Simulation summary

SnPb2MgSe4 [C2/m, #12], under 3 GPa pressure; HSE06 hybrid DFT; mean atomic volume: 25.4 Å³/atom
NaH3N3C3O3Cl [R3m, #160], (0001) plane strained biaxially by -0.75%; r2SCAN meta-GGA; mean atomic volume: 13.4 Å³/atom